First-principles data

PBE run on Cd5SeTe4 (I-4, no. 82) finished: formation energy = -0.45 eV/atom
PBEsol run on Mn2Ni3Au3 (P-4m2, no. 115) (remark: doubtful) finished: density of states within about 0.2 eV of the Fermi level = 0.320 states/eV per atom, spin polarisation near the Fermi level = 30.74 %